{"compound": "SrPdSn2", "space_group": "Cmcm, orthorhombic", "method": "r2SCAN", "abs. cross section per particle volume (small sphere in water, 400–700 nm) [μm²/μm³]": 22, "abs. cross section per particle volume (small sphere in water, 700–1350 nm) [μm²/μm³]": 9.2}